Calculated properties

## amorphous InGaZnO4 with a surface OH density of 6.9 nm⁻², band of the twist of SiH2 bonded to N and O (one mode per cell) at the reacting site before the step O-SiH2(NEt2)* + H2O → O-SiH2(OH)* + HNEt2 (earlier: SiH2(NEt2)2 binds at O-H and loses NEt2 as HNEt2), 1.2 nm² surface cell
PBEsol results
remark: not checked against measurements; one small patch, and a learned potential made the glass; rough, from few k-points
infrared intensity (per cell, summed over both in-plane directions): 110 km/mol

## reaction cyclo[C(CH3)CH2CH2CHCH]* → MeCpH* + H* on Si-terminated HfSi(210) (axes b < c < a), MeCpH: 1-methylcyclopentadiene
r²SCAN+rVV10//rev-vdW-DF2 results
remark: not checked against measurements
reaction energy (each species adsorbed separately): 0.02 eV

## α-In2Se3-type AlGaTe3 monolayer ordered Te-Al-Te-Ga-Te upward, polar initial geometry, 4-coordinated metal lower and 6-coordinated metal upper, then relaxed
LDA results
remark: not checked against measurements; rough, as the gap is nearly or fully closed; the polar form is unstable; another form is lower than the polar one
thickness between its outer atomic planes: 6.87 Å
height of the middle anion above the metals' mean: 0.413 Å
out-of-plane 2D polarization (positive upward): -8.02 pC/m
electrostatic potential step (vacuum above minus below): -0.906 V

## monoclinic ZrO2, complex of a Cl dopant on an O site and a F dopant on an O site, charge +1, spin 1/2, on the O site with 3 Zr at a mean 2.09 Å and the O site with 3 Zr at a mean 2.09 Å, about C1 symmetry, nucleus: Zr with 5 O at 2.11 to 2.21 Å, 1 F at 2.30 Å and 1 Cl at 2.45 Å, with the most spin
PBEsol on HSE06 geometries results
remark: not checked against measurements
quadrupole coupling eQVzz/h of ⁹¹Zr: -41.7 MHz

## clean Ge(100)-p(2×2) with buckled dimers, surface Ge atom (bonded to 3 Ge, and to B of the adsorbate; 0.4 Å below the adsorbate-free surface's top heavy atom) beside intact adsorbed BCl3, at a coverage of 0.78/nm²
r²SCAN on r²SCAN+rVV10 geometries results
remark: partly dissociated, with a bond stretched by over 18%; at best metastable, as a reacted form is lower
Bader charge of Ge (ground state): 0.13 e
Bader charge of Ge (with the core hole, counting its charge): -0.27 e

## Nb2N (space group P-31m, no. 162), vacancy-assisted Zn migration, Nb sublattice, paired with V_Nb, rich limits at the elemental references or the onset of spontaneous vacancy formation, other compounds not considered
RPBE on r²SCAN geometries results
remark: the same calculation in r2SCAN missed its lab check; diffusion in real samples may be far faster
activation energy of diffusion with equilibrium vacancies (Nb-rich): 5.43 eV
activation energy of diffusion with equilibrium vacancies (N-rich): 4.21 eV

## amorphous Ga-Zn oxide (Ga:Zn = 1:5), O atom (of a hydroxyl; neighbours Zn at 1.99 Å (which has 4 O), Zn at 2.09 Å (4 O), Zn at 2.10 Å (4 O); H at 0.968 Å; 0.97 Å from the defect) at interstitial H (charge +1; as a hydroxyl; nearest metals Zn at 2.4 Å, Zn at 2.6 Å, Zn at 2.6 Å, Zn at 3.0 Å and Ga at 3.0 Å)
r²SCAN with half a core hole results
remark: such values missed their lab check; a learned potential made the glass
shift of the onset of the O K-edge absorption (relative to the same atom without the defect): 2.57 eV
shift of the centroid of the O K-edge absorption (relative to the same atom without the defect): 1.21 eV

## reaction [Sr(H2O)9]²⁺ + C3H2O4²⁻ ⇌ [Sr(C3H2O4)(H2O)7] + 2 H2O in aqueous solution, ligand, in any protonation state: malonate
PBE0-D3(BJ)/SMD//B3LYP-D4 with no outer waters results
remark: the same calculation in ωB97M-V/SMD missed its lab check; the method's mean absolute error on like measurements is 10.0 log units
log10 of the binding constant at 25 °C: 7.5

## amorphous phase of In-Ga-Zn-O with 1:3:6 cation stoichiometry, Zn atom (bonded to 4 O; 3.46 Å from the defect) at an O vacancy (charge 0; the missing O was bonded to 1 Ga and 3 Zn; nearest metals Zn at 1.5 Å, Ga at 1.6 Å, Zn at 2.0 Å, Zn at 2.7 Å and Zn at 3.5 Å)
r2SCAN results
remark: not checked against measurements; a learned potential made the glass; with the core hole its sign may differ
initial-state Zn 1s binding-energy shift (relative to its element's mean in the defect-free film): -0.17 eV
initial-state Zn 1s binding-energy shift (relative to the same atom without the defect): -0.12 eV

## amorphous In-Ga oxide (In:Ga = 1:2), O atom (bonded to 2 In and 1 Ga; 2.63 Å from the defect) at an O vacancy (charge 0; the missing O was bonded to 1 In and 2 Ga; nearest metals Ga at 1.6 Å, In at 1.7 Å, Ga at 1.9 Å, Ga at 3.0 Å and Ga at 3.4 Å)
HSE06 on r²SCAN geometries results
remark: such values missed their lab check; a learned potential made the glass
quadrupole coupling C_Q of ¹⁷O: 5.78 MHz

## pristine Cu(111), In atom (bonded to 3 C, and to 3 Cu of the surface) of intact adsorbed (3-dimethylaminopropyl)dimethylindium, at a coverage of 1.14/nm²
RPBE ΔSCF on r²SCAN+rVV10 geometries results
remark: not checked against measurements; partly dissociated, with a bond stretched by over 18%; at best metastable, as a reacted form is lower
core-level In 3d5/2 binding-energy shift (relative to In bonded to 3 C and N in gaseous InMe2(dmp), after adding the adsorbate-free surface's work function): -1.37 eV

## Mg3CdTe4 (space group P-43m, no. 215), interstitial W atom, ordered phase of the alloy
r²SCAN+rVV10 results
remark: this charge state isn't settled
Bader charge of the W atom (defect charge +2): 0.61 e
Bader charge of the W atom (defect charge +1): 0.30 e

## am-In2O3, O atom (bonded to 3 In at 2.03 to 2.15 Å) (the lower in coupling of 2 such), quenched structure 7, no defects
r²SCAN with semicore states results
remark: such values missed their lab check; a learned potential made the glass
quadrupole coupling C_Q of ¹⁷O: 3.28 MHz

## chlorine abstraction by AlCl2* from ZrCpCl3*, yielding ZrCpCl2* + AlCl3*, on the Al termination of D0_23-ZrAl3(110)
rev-vdW-DF2 results
remark: this method puts whole depositions too far uphill
reaction energy (each species adsorbed separately): -0.49 eV

## a shorted capacitor of polar (Pca21) Hf0.5Zr0.5O2 (001) on Ti-ended TiN(111) and under Al(111), 8 cation planes thick, ordered alloy, rock-salt TiN and fcc Al strained to fit the film, abrupt single-domain model, polarization counted from cubic fluorite
RPBE on r²SCAN+rVV10 geometries results
remark: not checked against measurements; the top electrode is strained by up to 6.9%; an electrode reconstructed
difference between the polarities in the two interfaces' mean electron barrier (polarized up minus down): 0.52 eV
energy difference between the polarities (polarized up minus down): -0.34 J/m²

## aqueous cleavage of the Si-O bond of Si(OH)3-OAs(OH)2 (a cluster model of arsenic-doped oxide) by HF2⁻ with NH4⁺, 3 additional explicit water molecules, 1 M preassociated etchant, associative pathway
ωB97M-V/SMD//B3LYP-D4 results
remark: this method missed its lab check
gas-phase electronic part of the Gibbs energy barrier at 25 °C: -89.8 kJ/mol
continuum solvation part of the Gibbs energy barrier at 25 °C: 56.8 kJ/mol
zero-point part of the Gibbs energy barrier at 25 °C: 16.7 kJ/mol
thermal enthalpy part of the Gibbs energy barrier at 25 °C: -6.1 kJ/mol
entropic (-TΔS) part of the Gibbs energy barrier at 25 °C: 67.8 kJ/mol

## bare monoclinic HfO2(-111), surface Hf atom (bonded to 6 O, and to N of the adsorbate; 1.3 Å below the adsorbate-free surface's top heavy atom; one of 3 alike) beside the adsorbed product of the step ZrCp(NMe2)3 → Zr(C5H5)(NMe2)2* + NMe2*, coverage 0.76 per nm²
PBEsol ΔSCF on r²SCAN+rVV10 geometries results
remark: its lab check passed, but had no case like this; its calibration, in a metal, may not carry over; the product may have lower forms; less sure for a transition metal in a compound
core-level Hf 4f7/2 binding energy (from the vacuum level of the adsorbate-free surface, calibrated to one measured line): 21.20 eV

## the gas-phase dissociation SbH(NEtMe)2 → Sb(NEtMe)2 + H
ωB97M-V//ωB97X-D3(BJ) results
remark: not checked against measurements
bond dissociation energy at 0 K: 2.71 eV

## gaseous HNO, name: nitroxyl
G0W0@ωB97X-D3(BJ)//ωB97X-D3(BJ) results
remark: not checked against measurements
binding energy of occupied level 4 (counted from the highest, with levels of like energy grouped): 24.2 eV
binding energy of occupied level 5 (counted from the highest, with levels of like energy grouped): 36.1 eV

## bare α-Al2O3(0001), one impact of a neutral 25 eV Ar atom, incident along the normal, on a line that passes 0.74 Å from O 0.1 Å below the top and 1.36 Å from Al at the top, slab at 0 K
r²SCAN molecular dynamics results
remark: the total energy wasn't well conserved; one trajectory, not a mean
kinetic energy of the atoms that stay (at the run's end, after 216 fs): 7.42 eV
gain in potential energy (at the run's end, after 216 fs): 8.36 eV
energy carried off by the damping that stands for the surrounding solid (at the run's end, after 216 fs): 6.95 eV

## gaseous VCl2(NiPr2), name: dichloro(diisopropylamido)vanadium
ωB97M-V//ωB97X-D3(BJ) results
remark: not checked against measurements
adiabatic electron affinity: 1.81 eV

## interstitial O near the Si(001)/HfSiO4 interface, 0.5 Å into the Si from interface 2, the lower (001) face of Si against HfSiO4, bonded to 3 Si at charge +2, bonded to 2 Si at charge -2, Fermi level at the VBM of Si, against O2 molecules
HSE06 results
remark: one site in one model; its rebonding leaves an atom further out short of a bond; not checked against measurements
formation energy (charge -1): -0.09 eV
formation energy (charge -2): 0.87 eV

## AlN(0001), with three F for every four top Al atoms, surface Al atom (bonded to F and 3 N; 1.7 Å below the adsorbate-free surface's top heavy atom) beside intact adsorbed GaMe3, coverage 1.00 per nm²
PBEsol ΔSCF on r²SCAN+rVV10 geometries results
remark: its lab check passed, but had no case like this; the slab has an unscreened polarization field; the slab's own field lowers the top's lines by roughly 0.55 eV against the substrate's; its calibration, in a metal, may not carry over; at best metastable, as a reacted form is lower; a bond of the surface opens
core-level Al 2p3/2 binding energy (from the vacuum level of the adsorbate-free surface, calibrated to one measured line): 79.44 eV

## TaP(1 0 0) slab (space group I4_1md, no. 109), NbAs-type structure, 16.6 Å slab, relaxed in the 1×1 cell, a cut that shares one atomic plane's atoms between the two sides, with Ta and P outermost on both sides, on one of the slab's two faces, for the outermost P atom
r2SCAN results
remark: r2SCAN probably overstates the clean faces' magnetism; the clean faces are a reconstruction, which may need heat to form
outward displacement from the bulk site (the lower of its 2 distinct values): -0.19 Å
outward displacement from the bulk site (the higher of its 2 distinct values): -0.09 Å
lateral displacement from the bulk site (the lower of its 2 distinct values): 1.76 Å
lateral displacement from the bulk site (the higher of its 2 distinct values): 1.83 Å
Bader charge (the lower of its 2 distinct values): -1.10 e
Bader charge (the higher of its 2 distinct values): -0.97 e